| Formula | Case | Functional | Distance from the sheet's mid-plane [Å] | QTAIM charge of Re [e] | Hirshfeld moment on Re [μB] | net spin magnetization [μB] | Shortest Re–S interatomic distance [Å] | Shortest Re–W interatomic distance [Å] |
|---|---|---|---|---|---|---|---|---|
| one Re atom on a free-standing 1H-WS$_2$ monolayer with an S tetravacancy, two adjacent sites vacant in both the top and bottom faces | at the transition state for passing through | r2SCAN+rVV10 | 0.52 | 0.40 | 0.33 | 1 | 2.40 | 2.44 |